DFT results

1T-HfS₂, 2D sheet, 2 layers by PBE0@PBE -> E_vac − E_VBM 7.26 eV
ZrPtSe3Te in Cm, sheet, 1 layer by PBE+D3(BJ) (remark: doubtful: the k-mesh, or the interpolation on it, may be too coarse) -> DOS within ~0.2 eV of EF 0.253 states/eV per atom